{"formula": "RuF5* → RuF4* + F* on Ru(0001)", "xc": "rev-vdW-DF2", "remark": "this method missed its lab check", "activation barrier from the adsorbed reactant [eV]": 0.29, "energy of the transition state relative to the gas-phase reactant [eV]": -4.14}
{"formula": "the reaction HCN* → CH* + N* on Ir(111) precovered with 5.8 CH per nm²", "case": "1.03 nm² cell", "xc": "optB88-vdW//rev-vdW-DF2", "remark": "the same calculation in rev-vdW-DF2 missed its lab check on clean surfaces' barriers", "activation barrier from the adsorbed reactant [eV]": 1.46, "reverse activation barrier from the separately adsorbed products [eV]": 1.80, "energy of the transition state relative to the gas-phase reactant [eV]": 0.57, "energy of the transition state less that on the clean surface, both relative to the gas [eV]": 0.91}